{"formula": "ordered Ga0.5Al0.5As", "sg": "P3m1, #156", "xc": "PW91", "calculated minimum direct energy gap [eV]": 0.693}
{"formula": "CdCu3O4", "sg": "P3m1", "xc": "PBE+U", "remark": "doubtful", "V/N [A^3/atom]": 12.9}
{"formula": "ordered In0.5Ga0.25Al0.25As", "sg": "P-4m2, #115", "xc": "PBE+D3", "remark": "doubtful: the gap is so narrow that the bands may be crossed or inverted", "calculated minimum direct energy gap [eV]": 0.118}
{"formula": "tetragonal SrTiO3", "xc": "r2SCAN", "density ρ [g/cm³]": 5.088, "mean nearest-neighbour distance [Å]": 2.103, "lattice parameter along the a axis [Å]": 5.528, "cell parameter along the c axis [Å]": 7.839, "average distance from the Ti site to its 6 nearest neighbors [Å]": 1.959, "lab value": "a = 5.51, c = 7.798 Å (tetragonal, below 105 K); SrTiO3 (Pm-3m): density = 5.13 g/cm³ (specific gravity)"}
{"formula": "PtCuAl2", "sg": "Cm, #8", "xc": "PBE", "remark": "without LO-TO splitting", "highest phonon wavenumber at q = 0 (without LO–TO splitting) [cm⁻¹]": 350}
{"formula": "Na2PbO2", "sg": "C2/c, #15", "xc": "rSCAN", "remark": "doubtful", "hole conductivity effective mass (directional harmonic mean) [m_e]": 6.293}
{"formula": "InAlO3", "sg": "R3c", "xc": "RPBE", "calculated band gap E_g [eV]": 2.59}
{"formula": "In4AlBP6", "sg": "P3m1, #156", "xc": "PET-OMAD-S (machine-learned potential)", "formation energy from the elements [eV per atom]": -0.07}